{"compound": "a-In2O3", "system": "O atom (bonded to 3 In at 2.09 to 2.25 Å), defect-free, melt-quenched sample 1", "method": "HSE06 on r2SCAN geometries", "remark": "such values missed their lab check; a learned potential made the glass", "¹⁷O C_Q [MHz]": 5.24}
{"compound": "gaseous ScCl2(NHMe)⁺", "system": "doublet, cation of: dichloro(methylamido)scandium", "method": "ωB97X-D3(BJ)", "ZPVE [eV]": 1.492}
{"compound": "aqueous [FeCl2(H2O)4]", "system": "octahedral, quintet", "method": "ωB97M-V/SMD//B3LYP-D4 with no outer waters", "IAO net charge q(Fe) [e]": 1.35, "mean IAO charge of the coordinated chlorine atoms [e]": -0.80, "mean IAO charge of the aqua ligands [e]": 0.06, "intrinsic atomic orbital (IAO) charge of the most positive hydrogen [e]": 0.427, "Fe spin population": 3.77}
{"compound": "t-Hf0.5Zr0.5O2 (100) slab in vacuum (P42/nmc, 10 cation layers)", "system": "Miller indices referred to a 3.6 × 3.6 × 5.2 Å cell, alternating Hf and Zr planes, clean surface", "method": "r2SCAN+rVV10", "remark": "not checked against measurements; it may have no barrier to the lower form; only metastable", "diagonal component of the surface stress tensor along the 5.18 Å cell edge (tension positive) [N/m]": 1.92, "transverse surface stress (90° to the 5.18 Å cell axis, tensile > 0) [N/m]": 8.64, "magnitude of the shear component of the surface stress along the 5.18 Å axis [N/m]": 0.16}
{"compound": "Al2O3(0001) (α phase, clean surface)", "system": "C atom (bonded to 2 O, and to O of the surface) of intact adsorbed CO2, adsorbate coverage of 0.73 per nm²", "method": "PBEsol ΔSCF on r2SCAN+rVV10 geometries", "remark": "not checked against measurements; less sure, as electrons probably drifted into a level that the hole pulls down", "C 1s CLS relative to C coordinated to 2 O in an isolated CO2 molecule [eV]": -1.82}
{"compound": "layered hexagonal (held flat) Al0.75Sc0.25N with La on 8.33% of the cation sites", "system": "clamped to the wurtzite phase's (0001) plane at -1% biaxial strain, one quasi-random Al32Sc12La4N48 cell", "method": "r2SCAN+rVV10", "effective CN of N": 3.1, "average bond length l_av of N [Å]": 1.870}
{"compound": "surface reaction CH2CH_ads → C2H2_ads + H_ads on single-crystal Ni(111)", "method": "optB88-vdW//rev-vdW-DF2", "remark": "not checked against measurements", "reaction energy for separately adsorbed reactants and products [eV]": -0.59}
{"compound": "fcc La", "space_group": "Fm-3m", "system": "r2SCAN structure", "method": "r2SCAN + SOC + Boltzmann transport with a constant relaxation time", "remark": "the same calculation in r2SCAN missed its lab check on Hall coefficients for a constant mean free path; the structure isn't fully relaxed; the lattice has imaginary phonons at 295 K in one or more functionals", "weak-field ordinary Hall coefficient at 295 K [×10⁻¹⁰ m³/C]": -0.305}
{"compound": "InGaZnO4 (R3m) with Si on 25% of the Zn sites (3.1×10²¹ cm⁻³)", "system": "crystal with Ga and Zn in separate layers, periodic array of neutral dopants, at the undoped r2SCAN lattice, no spin-orbit coupling", "method": "HSE06 on r2SCAN geometries", "remark": "not checked against measurements", "E_F − E_C (rigid-band approximation, undoped host at the same electron concentration) [eV]": 2.748, "rigid-band density of states at the Fermi level of the undoped host at the same electron concentration [per eV per cm³]": 5.3e+21}
{"compound": "interstitial O in a-InGaZnO4 at a reduced density of 5.24 g/cm³", "system": "site that at defect charge 0 hosts a peroxo group, with two O–In bonds of 2.15 and 2.43 Å from one O and two of 2.15 and 2.23 Å from the other", "method": "HSE06", "remark": "a learned potential made the glass; not checked against measurements, and a related check on crystals missed; a single hole may be bound too weakly; one site in one model; includes a lasting rearrangement of the glass", "correlation energy U [eV]": -0.90}
{"compound": "AlH2(MeCp) adsorbed on Al/Sc-terminated Al3Sc(111)", "method": "optB88-vdW//rev-vdW-DF2", "remark": "the same calculation in rev-vdW-DF2 missed its lab check; some starts fell apart, so it may be short-lived", "E_ads (negative if bound) [eV]": -1.81, "energy of formation from Al(s), CH4(g) and H2(g) [eV]": 5.12}
{"compound": "monoclinic zirconium(IV) oxide", "space_group": "P2_1/c, No. 14", "system": "substitutional Re impurity at the Zr site (ReZr), spin-polarized, total moment 2 μB at charge state -1 and 1 μB at charge state -2, not the lowest-energy structure but a metastable one at charge state -1", "method": "HSE06 + one-dimensional multiphonon theory", "remark": "one charge is never the lowest (negative U); the spin is unsure; such values missed their lab check badly, and real capture can be far faster", "direct multiphonon electron capture cross-section at 300 K, charge state -1 [cm²]": 1.3e-16, "direct multiphonon electron capture cross-section at 150 K, charge state -1 [cm²]": 2.6e-17, "direct multiphonon electron capture cross-section at 450 K, charge state -1 [cm²]": 2.8e-16, "nonradiative electron capture coefficient at 300 K, direct multiphonon emission, for a center initially in charge state -1 [cm³/s]": 8.9e-10, "E_a of the electron capture cross section around 300 K, defect initially in charge state -1 [eV]": 0.05}
{"compound": "amorphous SiO2 surface with an OH density of 4.1 nm⁻²", "system": "reaction [CH3O3S]* + HfCl4 → Cl* + [CH3O3S]HfCl3 at a full inhibitor layer of methanesulfonic acid (bound by MeSO3H + OH* → CH3SO3* + H2O; 3.4 per nm²), less one molecule per cell,, 1.45 nm² of surface per supercell", "method": "optB88-vdW//r2SCAN+rVV10", "remark": "not checked against measurements; one patch of a glass that a learned potential made; the slab has a lower form", "E(adsorbed products) − E(separated reactants) [eV]": -0.74}
{"compound": "gaseous IrCl3(OH)", "system": "name: trichloro(hydroxo)iridium", "method": "ωB97X-D3(BJ)", "net Hirshfeld charge on the Ir atom [e]": 0.41, "lowest Hirshfeld partial charge on any Cl atom [e]": -0.13, "maximum Cl partial atomic charge (Hirshfeld) [e]": -0.07, "net Hirshfeld charge of the hydroxide ligand [e]": -0.09, "unpaired spin population on iridium from Hirshfeld analysis": 1.90, "min. Hirshfeld spin on one Cl atom": 0.21}
{"compound": "Si-Si oxidation in Si(GeH3)(SiH3)(OH)-SiH3 (SiGe model cluster) by H2O2(aq)", "system": "with 3 extra water molecules treated explicitly, 1 mol L⁻¹ etchant, oxidation via a multistep mechanism", "method": "ωB97M-V/SMD//B3LYP-D4", "remark": "this method missed its lab check; the change with temperature is unreliable", "Δ‡G at 80 °C (greatest increase from the reactants or any preceding local minimum) [kJ/mol]": 117.6, "log10 of the Eyring rate constant per bond (s⁻¹) at 80 °C and 1 M etchant": -4.5}
{"compound": "alpha-quartz GeO2", "space_group": "P3121", "system": "vacancy of O next to interstitial H, charge 0, spin 1/2, about C1 symmetry, nucleus: O with 2 Ge at 1.73 to 1.79 Å, 1.79 Å from the atom with the most spin", "method": "HSE06", "remark": "this charge is never the stable one", "isotropic ¹⁷O hyperfine constant A_iso [MHz]": -111, "¹⁷O axial hyperfine parameter b with A∥ = a + 2b [MHz]": -12.6, "oxygen-17 quadrupole coupling constant (QCC) [MHz]": -7.28, "η_EFG": 0.54, "integrated spin magnetization in the atom's Voronoi volume [electrons]": 0.085, "s contribution to the site's PAW-sphere spin magnetisation [electrons]": 0.012}